| Formula | Symmetry | Case | Method | Result |
|---|---|---|---|---|
| tetragonal InVO4 | P-421m, no. 113 | on the lattice of GaVO4 | GGA-PBEsol | average nearest-neighbor distance 1.841 Å; In-site bond length averaged over the 4 nearest neighbours 1.991 Å |
| trigonal PbSiGe2 | P3m1, no. 156 | on the lattice of SnSiGe2 | GGA-PBEsol | average nearest-neighbor distance 2.466 Å; Pb-site bond length averaged over the 4 nearest neighbours 2.615 Å |
| orthorhombic MoFeB2 | Pmc21, no. 26 | on the lattice of CrFeB2 | GGA-PBEsol | average nearest-neighbor distance 1.917 Å; Mo-site bond length averaged over the 7 nearest neighbours 2.188 Å |
| orthorhombic NbHg | Pmma, no. 51 | on the lattice of NbRh | r²SCAN | average nearest-neighbor distance 2.755 Å; Hg-site bond length averaged over the 12 nearest neighbours 2.815 Å |
| HgBa2Ca2Mn3O8 | P4/mmm | on the lattice of HgBa2Ca2Cu3O8 | GGA-PBEsol | average nearest-neighbor distance 2.125 Å; Mn-site bond length averaged over the 4 nearest neighbours 1.917 Å |
| tetragonal BaCaTi2O6 | P4/mmm, no. 123 | on the lattice of BaSrTi2O6 | GGA-PBEsol | average nearest-neighbor distance 2.108 Å; Ca-site bond length averaged over the 12 nearest neighbours 2.730 Å |
| hexagonal FeCo2Pt | P-6m2, no. 187 | on the lattice of FeCo2Ni | GGA-PBEsol | average nearest-neighbor distance 2.361 Å; Pt-site bond length averaged over the 12 nearest neighbours 2.530 Å |
| monoclinic In2Sb2SeTe5 | Cm, no. 8 | on the lattice of Bi2Sb2SeTe5 | PBE+D3(BJ) | average nearest-neighbor distance 2.854 Å; In-site bond length averaged over the 5 nearest neighbours 2.965 Å |
| tetragonal ZrVAl6 | P4/mmm, no. 123 | +0.75% shear strain between [110] and [001] | GGA-PBEsol | average nearest-neighbor distance 2.746 Å; shortest bond length from Zr to its first coordination sphere 2.845 Å; maximum first-shell bond length around zirconium 2.903 Å |
| trigonal ZrW2N3 | P-3m1, no. 164 | on the lattice of ZrNb2N3 | GGA-PBEsol | average nearest-neighbor distance 2.181 Å; W-site bond length averaged over the 6 nearest neighbours 2.195 Å |
| rutile SnO2 | P42/mnm, no. 136 | +2% biaxial strain in the (001) plane, other dimensions held | GGA-PBEsol | average nearest-neighbor distance 2.086 Å; shortest bond length from O to its first coordination sphere 2.086 Å; maximum first-shell bond length around oxygen 2.114 Å |
| rhombohedral PbSnCSe | R3m, no. 160 | on the lattice of PbSnCS | rev-vdW-DF2 | average nearest-neighbor distance 2.471 Å; Se-site bond length averaged over the 4 nearest neighbours 2.825 Å |
| monoclinic LiGaW2O8 | P2/c, no. 13 | +1.5% shear strain between [001] and [010] | GGA-PBEsol | average nearest-neighbor distance 1.860 Å; shortest bond length from Ga to its first coordination sphere 1.917 Å; maximum first-shell bond length around gallium 2.107 Å |
| tetragonal HfGeO4 | P-4m2, no. 115 | on the lattice of HfTiO4 | GGA-PBE | average nearest-neighbor distance 1.976 Å; Ge-site bond length averaged over the 4 nearest neighbours 1.954 Å |
| Tl2AgTiF6 | Fm-3m | +1.5% biaxial strain in the (001) plane, other dimensions held | GGA-PBE | average nearest-neighbor distance 2.251 Å; shortest bond length from F to its first coordination sphere 1.912 Å; maximum first-shell bond length around fluorine 1.914 Å |
| Sr3HfTiO7 | I4mm | +2.4% uniaxial strain along [100], other dimensions held | GGA-PBEsol | average nearest-neighbor distance 2.131 Å; shortest bond length from Ti to its first coordination sphere 1.909 Å; maximum first-shell bond length around titanium 2.052 Å |